{"formula": "CdCN2", "sg": "R-3m", "case": "-1.6% biaxial strain in the (0001) plane", "xc": "vdW-DF3-opt1", "conduction-band effective mass [mₑ]": 0.70}